First-principles data

At the LDA on r2SCAN+rVV10 geometries level, a free-standing (100) film of 8 cation layers cut from tetragonal (P42/nmc) Hf0.5Zr0.5O2 (indexed on a 3.6 × 3.6 × 5.2 Å cell, Hf and Zr in alternate planes, with 1 × (O replaced by NH) on each face per 37 Å² cell) (remark: not checked against measurements; the film left that phase as it relaxed, and what it became depends on the search) shows an excess energy per surface area (mean of both faces, relative to the crystal and free NH3 and H2O at 0 K) of 1.950 J/m² and an energy relative to the bulk monoclinic (P21/c) phase and free NH3 and H2O at 0 K of 648.9 meV per cation.

At the LDA on r2SCAN+rVV10 geometries level, an isolated slab with 8 metal-atom layers built from bulk ferroelectric Pca21 ZrO$_{2}$ in the (101) orientation (polar direction [001], HCl taken up on top and bottom (1 each per 37 Å² cell), faces identified by the polarization of the freshly cut slab) (remark: not checked against measurements; the film left that phase as it relaxed, and what it became depends on the search) shows an excess energy per surface area (mean of both faces, relative to the crystal and free HCl at 0 K) of 0.691 J/m², an energy relative to the bulk monoclinic (P21/c) phase and free HCl at 0 K of 240.1 meV per cation and an energy change from the bare film (per HCl taken up, negative if favorable) of -3.082 eV.

According to r2SCAN+rVV10, an isolated slab with 8 metal-atom layers built from bulk ferroelectric Pca21 HfO$_{2}$ in the (101) orientation (polar along c, each face carrying 3 NH$_{3}$ per 36 Å² surface cell) (remark: not checked against measurements; includes the effect of the field from its faces' net charge; it may have no barrier to the lower form; only metastable) has an excess energy per surface area (mean of both faces, relative to the crystal and free NH3 at 0 K) of 0.763 J/m², an energy relative to the bulk monoclinic (P21/c) phase and free NH3 at 0 K of 261.5 meV per cation, an energy change from the bare film (per NH3 taken up, negative if favorable) of -1.217 eV and an energy above the lowest structure found for this film of 24 meV per cation.

At the PBEsol on r2SCAN+rVV10 geometries level, a free-standing (0001) film of 6 cation layers cut from wurtzite (P63mc) AlN (2×2 cell, with 2 × (Cl⁻ added on the positive face and H⁺ added on the negative face) per 33 Å² cell) (remark: not checked against measurements; includes the effect of the field from its faces' net charge) shows an excess energy per surface area (mean of both faces, relative to the crystal and free HCl at 0 K) of 0.897 J/m², an energy relative to the bulk wurtzite (P63mc) phase and free HCl at 0 K of 155.5 meV per cation and an energy change from the bare film (per pair of charges put on the faces, taking up HCl, negative if favorable) of -5.646 eV.